DFT results

HSE06 on r2SCAN geometries predicts that a Zn atom (bonded to 4 O; to 5 O without the defect; 2.65 Å from the defect) at interstitial H (charge -1; as a hydroxyl; nearest metals Zn at 2.5 Å, Zn at 2.6 Å, Zn at 2.6 Å, In at 2.7 Å and In at 2.7 Å) in amorphous ternary oxide containing indium and zinc in a mole ratio of 1 to 2 (remark: such values missed their lab check; a learned potential made the glass; it may ionize in a larger cell; metals trap two of the electrons, and in HSE06 such forms are almost never as stable as charge +1; includes a lasting rearrangement of the glass) has a ⁶⁷Zn C_Q of 20.7 MHz.

DFT-r2SCAN predicts that ordered P-for-Cu substitution (1 per 16 Cu sites) in Cu (copper) [Fm-3m] (neutral Cu15P cell with Im-3m symmetry, [110] tension, lateral contraction and shears free to relax) has a strain energy at 1% tensile strain of 0.5 meV atom⁻¹, a strain energy at 2.5% tensile strain of 2.7 meV atom⁻¹, a strain energy at 5% tensile strain of 8.9 meV atom⁻¹, a strain energy at 6.2% tensile strain of 12.7 meV atom⁻¹, a strain energy at 7.5% tensile strain of 16.5 meV atom⁻¹ and a strain energy at 8.8% tensile strain of 20.3 meV atom⁻¹.

HSE06 ΔSCF on r2SCAN+rVV10 geometries gives a surface Ti atom (bonded to 5 O, and to O of the adsorbate; 1.6 Å below the adsorbate-free surface's top heavy atom; one of 2 alike) beside reacted MeSO3H (split into CH3O3S (on Ti) and H (on O)) on anatase TiO2(001) hydroxylated to 4.7 terminal OH groups/nm² (θ = 0.78 nm⁻²) (remark: its lab check passed, but had no case like this; the real surface's full reconstruction is left out; its calibration, in a metal, may not carry over; other products may be lower; less sure for a transition metal in a compound) an EB(Ti 2p3/2) (adsorbate-free surface E_vac = 0, calibrated to one experimental line) of 463.90 eV.

B3LYP-D4/C-PCM gives aqueous Si-Ge scission with F⁻ as the etching species (SiH2(GeH3)-GeH3 cluster for SiGe) (associative pathway, 4 additional explicit waters, etchant concentration 1 mol/L) (remark: this method missed its lab check; ωB97M-V's barriers for Ge and SiGe are far above those from measured etch rates) a free energy rise between the two structures that determine the ωB97M-V barrier (25 °C) of 97.0 kJ mol⁻¹.

HSE06-D3(BJ) on r2SCAN+rVV10 geometries predicts that a two-layer HfSSe on SnS2 heterostructure in the AbC AcB stacking, with S-Hf-Se sequence from the bottom in the top layer (stacking notation starts at the bottom, capitals mark anions, common in-plane lattice imposed on the layers) (remark: not checked against measurements) has a potential step ΔV (upper minus lower vacuum) of 0.6 mV.

ωB97M-V/SMD//B3LYP-D4 predicts that the aqueous reaction SiF3-NHSiH3 + HF2⁻ (Si–N scission, SiN_x cluster model) (associative pathway, 2 additional explicit waters, etchant concentration 1 mol/L) (remark: this method missed its lab check) has an electronic energy of the adduct (third intermediate) referenced to the infinitely separated reactants of -125.6 kJ mol⁻¹, an electronic energy ΔE of transition state 4 (Si–N bond rupture) referenced to the free reactants of -85.1 kJ mol⁻¹ and a ΔE_elec of the product complex vs. separated reactants of -149.8 kJ mol⁻¹.

r2SCAN+rVV10//rev-vdW-DF2 gives the reaction Ir(MeCp)(cod)* → Ir(cyclo[CCH2CH2CHCHCH2CH2CH])(MeCp)* + H* on Ir(111) precovered with 3.7 NH per nm² (1.61 nm² cell, cod: 1,5-cyclooctadiene) (remark: the same calculation in rev-vdW-DF2 missed its lab check on clean surfaces' barriers; the layer has a lower arrangement that the search missed; the search may have missed a lower arrangement of the layer; any barrier to entering the layer is left out) an apparent activation barrier, referenced to the gas-phase reactant of -0.38 eV.

r2SCAN+rVV10 gives the reaction GaH(g) + H* → GaH2* (insertion in a surface bond) at a surface N atom on H-covered (000-1) surface of AlN (H on 3 of every 4 surface atoms, 1.00 nm² slab cell) a new Ga-N bond length in the product of 2.07 Å and a new Ga-H bond length in the product of 1.57 Å.

harmonic transition-state theory on optB88-vdW//rev-vdW-DF2 predicts that the elementary step SiH2Br2* + * → SiH2Br* + Br* on Mo(321) (remark: the same calculation in rev-vdW-DF2 missed its lab check on barriers; it probably has a faster way to split; the saddle is mainly another motion than the bond's breaking; further bonds break past the saddle) has a log10(kf/s⁻¹) at 200 °C of 12.5, a log10(kf/s⁻¹) at 300 °C of 12.5, a log10(kf/s⁻¹) at 400 °C of 12.5, a log10 of the backward rate constant in site⁻¹ s⁻¹ at 300 °C and unit coverages of -14.9 and a base-10 logarithm of the reactive sticking coefficient at 300 °C of 0.0.

DFT-PBEsol predicts that Lu-substituted wurtzite GaN (33.3% cation-site substitution) ((0001) film under -3% biaxial strain, one quasirandom Ga32Lu16N48 supercell, lowest of the unconstrained polarization-reversal paths found, 48 f.u. reversed) (remark: not checked against measurements) has a polarization switching barrier of 74.7 meV per formula unit.

rev-vdW-DF2 predicts that solid Mo(iPr-amd)(C3H7N)Cl3 (C3H7N has SMILES CC(C)[N-2]) (molecular crystal, space group P21/c, 8 formula units per primitive cell, hypothetical packing copied from the W analogue, an ordered model of a disordered crystal) has a density ρ of 1.522 g cm⁻³ and a lattice parameter (unique axis) of 13.627 Å.

PBEsol on HSE06 geometries gives the F_{O}-Sc_{Hf} associate in ferroelectric orthorhombic hafnium oxide (charge -1, spin 1/2, on the O site with 3 Hf at a mean 2.10 Å, about C1 symmetry, nucleus: Hf with 7 O at 2.04 to 2.26 Å, 5.93 Å from the atom with the most spin) (remark: this charge is never the stable one; the electron may be partly the host's own) a ∫(ρ↑ − ρ↓) dV over the atom's Voronoi cell of 0.005 electrons.